DFT results

OFR2 run on tetragonal SrZn2AlSi in I4mm (remark: doubtful: it includes the strain energy of another functional's geometry) finished: E_f = -0.33 eV atom⁻¹
PET-OMat-S (machine-learned potential) run on cubic MnRhPtSn in F-43m finished: E_f = -0.37 eV atom⁻¹
PET-MAD-S 1.6 (machine-learned potential) run on cubic Zn4TeSe3 in P-43m finished: E_f = -0.79 eV atom⁻¹
DFT-HSE06 run on monoclinic In3BN2SbP in Cm finished: E_f = 0.13 eV atom⁻¹
vdW-DF-cx run on tetragonal Ti4Cu in I4/m finished: E_f = 0.00 eV atom⁻¹
r²SCAN+D3(BJ) run on monoclinic Hf2ZrPtSe7Te in Pm finished: E_f = -1.16 eV atom⁻¹
vdW-DF-C09 run on tetragonal Pd3Al2 in I4/mmm (remark: doubtful: it includes the strain energy of another functional's geometry) finished: E_f = -0.81 eV atom⁻¹
DFT-PBEsol run on orthorhombic KNaAu2Te2 in Amm2 (remark: doubtful: it relaxed to a cell whose proportions differ from the given one's by over 8%) finished: E_f = -0.49 eV atom⁻¹